DFT results

## Mg2ZnCdTe4 [I-4]
PET-OMat-S+D3(BJ) (machine-learned potential) results
mixing enthalpy with respect to I-42d MgZnTe2 and I-42d MgCdTe2: 1.374 meV per atom